Computed values

According to DFT-r2SCAN, a two-dimensional (2D) nanosheet of MnSnSe₄ (C2/m) (layer count 1) has a magnetic moment of 0.50 μB/atom.
At the optB88-vdW level, Co3Ni2AgAl15 (Cm) shows a magnetic moment of 0.06 μB/atom.
According to DFT (LDA), a SrMnNiAs₂(100) slab (I4̄m2) (film thickness 6.0 Å) has a magnetic moment of 0.49 μB/atom.
At the PBEsol+U+SOC level, NiC4N2H8O4 (C2/m) shows a magnetic moment of 0.11 μB/atom.
At the DFT-PBEsol level, Mn₄FeAl₅ (P4/mmm) shows a magnetic moment of 0.86 μB/atom.
According to BEEF-vdW, a U₂Rh₂In(100) slab (P4/mbm) (film thickness 11.3 Å) has a magnetic moment of 0.83 μB/atom.
At the WC level, a NiSnO₃(0001) slab (R3̄) (film thickness 9.2 Å) shows a magnetic moment of 0.40 μB/atom.
According to DFT-HSE06, the (010) surface of CoNiCu4 (Cm) (4.9 Å film) has a magnetic moment of 0.47 μB/atom.